First-principles data

Compound & Symmetry & System & Method & Remark & Result & experiment \\
\hline
Hf3ZrN & No. 221 & - & DFT-PBEsol & - & near-Fermi-level density of states (DOS, window half-width ≈ 0.2 eV) 0.801 states/eV per atom; isotropic shear modulus μ (Hill approximation) 83.26 GPa; Hill-averaged Young's modulus 211.5 GPa; second-order elastic constant C11 239.9 GPa; second-order elastic constant C12 110.3 GPa; second-order elastic constant C44 98.45 GPa & - \\
YPd5Si & P4/mmm & - & LDA+SOC & - & near-Fermi-level density of states (DOS, window half-width ≈ 0.2 eV) 0.149 states/eV per atom & - \\
Pb2HgSe2Te & No. 164 & - & rSCAN & doubtful: the gap is so narrow that the bands may be inverted & harmonic average of the effective mass of holes over crystal directions 0.558 m_0 & - \\
ScGa2AlN4 & No. 115 & under biaxial strain of -3% in the (110) plane, other dimensions fixed & DFT-PBEsol & - & strain energy per atom 28.39 meV per atom; average in-plane stress (σ_xx + σ_yy)/2 (tensile > 0) -13.07 GPa & - \\
Tl2SBr2Cl4 & I4/mmm & - & DFT-HSE06 & - & calculated bandgap energy 2.50 eV & - \\
rhombohedral BiFeO3 & No. 161 & - & r²SCAN+rVV10 & - & net magnetic moment μ 0.00 μ_B/atom & BiFeO3 (perovskite): saturation moment per atom = 0.01 μB (in a saturating field, 5 K, weak ferromagnetism of canted antiferromagnet, epitaxial film, SQUID magnetometry) \\
CaCuMgSi2 & No. 119 & - & DFT-PBEsol & - & formation energy per atom -0.36 eV/atom & - \\
Lu2BiAsO8 & No. 5 & - & DFT-PBEsol & - & m_e* 0.44 m_0 & - \\
Hf6Mn3NiIr2 & No. 71 & - & mBEEF & - & near-Fermi-level density of states (DOS, window half-width ≈ 0.4 eV) 0.377 states/eV per atom; electron spin polarization in an energy window around E_F 16.71 %; max. atomic spin moment m_s 0.889 Bohr magnetons & - \\
ScRh2NiB & No. 123 & (110)-plane biaxial strain: -3% & DFT-PBEsol & - & near-Fermi-level density of states (DOS, window half-width ≈ 0.2 eV) 0.059 states/eV per atom; strain energy per atom 26.21 meV per atom; average in-plane stress (σ_xx + σ_yy)/2 (tensile > 0) -11.16 GPa & - \\
TaRuNiCu & No. 2 & - & DFT-PBEsol & - & mean atomic volume 13.0 A^3/atom & - \\
Zn4STe3 & No. 160 & - & DFT (LDA) & - & calculated direct band gap 0.324 eV & - \\